At the PBEsol level, Si: the Si(001) surface with 1 As, 2 B and 1 H added, structure 4c81d7 shows a net change in energy since the start of -0.01 eV.